DFT results

* monoclinic HfO2 (space group #14), Mg–H complex (Mg_Hf–H_i), charge 0, spin 1/2, about C1 symmetry, nucleus: O with 3 Hf at 2.08 to 2.15 Å and 1 O at 2.34 Å, 2.34 Å from the atom with the most spin: HSE06 (remark: this charge is never the stable one) net p spin on the atom (in its PAW sphere) 0.203 electrons
* wurtzite GaN, F–H complex (F_i–H_i), charge +1, spin 1/2, about C1 symmetry, nucleus: N with 4 Ga at 1.93 to 1.96 Å, 2.56 Å from the atom with the most spin: HSE06 (remark: a lower, rearranged state exists) net p spin on the atom (in its PAW sphere) 0.053 electrons
* baddeleyite (ZrO2), Mg dopant on a Zr site (MgZr), charge -1, spin 1/2, about C1 symmetry, nucleus: O with 3 Zr at 2.03 to 2.18 Å, 2.87 Å from the atom with the most spin: HSE06 (remark: this charge is never the stable one) net p spin on the atom (in its PAW sphere) 0.027 electrons
* alpha-quartz SiO2 (space group P3221), vacancy of O next to a vacancy of Si, charge +1, spin 1/2, about C1 symmetry, nucleus: O with 1 O at 1.32 Å and 1 Si at 1.89 Å, 1.32 Å from the atom with the most spin: HSE06 (remark: this charge is never the stable one) net p spin on the atom (in its PAW sphere) 0.358 electrons
* zincite (ZnO), F–vacancy complex (FO–VZn), charge 0, spin 1/2, about C1 symmetry, nucleus: O with 3 Zn at 1.89 Å, 3.53 Å from the atom with the most spin: HSE06 net p spin on the atom (in its PAW sphere) 0.016 electrons
* MgO (space group Fm-3m), vacancy of Mg next to a vacancy of Mg, charge -2, spin 1, about D2h symmetry, nucleus: O with 4 Mg at 2.04 to 2.11 Å, with the most spin, mean of 2 alike: HSE06 net p spin on the atom (in its PAW sphere) 0.657 electrons
* c-BN, B vacancy (VB), charge 0, spin 3/2, about Td symmetry, nucleus: N with 3 B at 1.52 Å, with the most spin, mean of 4 alike: HSE06 net p spin on the atom (in its PAW sphere) 0.436 electrons
* alpha-Al2O3 (space group R-3c), interstitial O, charge +2, spin 1, about C1 symmetry, nucleus: O with 4 Al at 1.87 to 2.02 Å, 2.19 Å from the atom with the most spin: HSE06 (remark: a lower, rearranged state exists; the ground state is unsure) net p spin on the atom (in its PAW sphere) 0.155 electrons
* rutile SnO2 (space group P42/mnm), vacancy of Sn next to interstitial H, charge -2, spin 1/2, about C1 symmetry, nucleus: O with 2 Sn at 2.07 to 2.10 Å, with the most spin: HSE06 net p spin on the atom (in its PAW sphere) 0.724 electrons
* β-Ga2O3, C dopant on an O site (CO), charge +1, spin 1/2, on the O site with 3 Ga at a mean 1.87 Å, about Cs symmetry, nucleus: O with 1 C at 1.45 Å and 2 Ga at 1.99 to 2.00 Å, 1.45 Å from the atom with the most spin: HSE06 (remark: this charge is never the stable one) net p spin on the atom (in its PAW sphere) 0.043 electrons
* InGaZnO4 (space group P2/m), N on O's site next to Zn on Ga's site, Ga and Zn ordered in rows, charge +1, spin 1/2, on the O site with 2 Ga and 2 Zn at a mean 1.99 Å, about Cs symmetry, nucleus: N with 1 O at 1.35 Å, 1 Ga at 1.88 Å and 2 Zn at 2.18 to 2.20 Å, part of the defect and with the most spin: HSE06 (remark: this charge is never the stable one) net p spin on the atom (in its PAW sphere) 0.363 electrons
* HfZrO4 (space group #7), La dopant on a Zr site (LaZr), polar orthorhombic phase, Hf and Zr in alternate (001) planes, charge 0, spin 1/2, about C1 symmetry, nucleus: O with 1 O at 2.08 Å, 2 Hf at 2.19 to 2.34 Å and 2 Zr at 2.21 to 2.27 Å, 2.08 Å from the atom with the most spin: HSE06 (remark: a lower, rearranged state exists) net p spin on the atom (in its PAW sphere) 0.343 electrons
* anatase TiO2, Al dopant on a Ti site (AlTi), charge +1, spin 1, about Cs symmetry, nucleus: O with 1 Al at 1.87 Å and 2 Ti at 1.88 to 2.04 Å, 2.65 Å from the atom with the most spin, mean of 2 alike: HSE06 (remark: a lower, rearranged state exists) net p spin on the atom (in its PAW sphere) 0.040 electrons
* bixbyite In2O3, N in an interstitial position (N_i), charge +1, spin 1, about C1 symmetry, nucleus: O with 4 In at 2.16 to 2.26 Å, 2.78 Å from the atom with the most spin: HSE06 net p spin on the atom (in its PAW sphere) 0.034 electrons
* C-type Y2O3, Y vacancy (VY), charge -2, spin 1/2, on the Y site with 6 O at a mean 2.28 Å, about C1 symmetry, nucleus: O with 4 Y at 2.26 to 2.33 Å, 2.79 Å from the atom with the most spin: HSE06 (remark: this charge is never the stable one) net p spin on the atom (in its PAW sphere) 0.037 electrons